DFT results

Task: estimate the PBEsol on HSE06 geometries result for an N vacancy with added O (charge 0; spin moment 1 μB; 1.4 Å into the GaN from the interface at the Ga face (0001) of GaN; nearest its centre are O at 0.0 Å, Ga at 2.0 Å and Ga at 2.0 Å) in a stack of polar-oriented GaN with SiO2 overlayers (remark: atoms' shifts narrowly missed their lab check; one small model of the interface).
Answer: defect-induced N 1s core-level binding energy shift (initial-state approximation, single atom at 3.2 Å from the defect centre, 3rd highest in value of 3 groups there) 0.04 eV, defect-induced initial-state N 1s binding-energy shift for one atom 3.2 Å from the defect center (2nd highest value among 3 site types at that distance) 0.11 eV, initial-state N 1s binding-energy shift caused by the defect (mean over 2 atoms 3.2 Å from the defect's centre, the highest in value of 3 sorts there) 0.21 eV, initial-state contribution to the defect-induced O 1s binding-energy shift of an atom 3.2 Å from the defect's center 0.18 eV, defect-induced ΔE_B(N 1s) (initial state, one atom 3.3 Å from the defect center, lower of 2 distinct values there) -0.26 eV and defect-induced N 1s core-level binding energy shift (initial-state approximation, single atom at 3.3 Å from the defect centre, higher-valued of 2 groups there) 0.20 eV

Q: What does PBEsol on HSE06 geometries give for an N vacancy (charge 0; spin moment 1 μB; 1.6 Å into the amorphous Si4O5N2 from the interface; nearest its centre are Si at 1.4 Å, Si at 1.6 Å and O at 2.2 Å) in a stack of (001)Si/Si4O5N2 structure (remark: atoms' shifts narrowly missed their lab check; one small model of the interface; the carrier is trapped on other atoms nearby)?
A: The defect-induced N 1s core-level binding energy shift (initial-state approximation, single atom at 2.9 Å from the defect centre, 3rd highest in value of 3 groups there) is 0.01 eV, the defect-induced initial-state N 1s binding-energy shift for one atom 2.9 Å from the defect center (2nd highest value among 3 site types at that distance) is 0.20 eV, the defect-induced N 1s BE shift without final-state effects (one atom 2.9 Å from the defect center, maximum signed value of the 3 site types there) is 0.40 eV, the defect-induced ΔE_B(Si 2p) (initial state, one atom 3.0 Å from the defect center, lower of 2 distinct values there) is -0.05 eV, the defect-induced Si 2p core-level binding energy shift (initial-state approximation, single atom at 3.0 Å from the defect centre, higher-valued of 2 groups there) is 0.06 eV and the initial-state contribution to the defect-induced N 1s binding-energy shift of an atom 3.0 Å from the defect's center is 0.18 eV.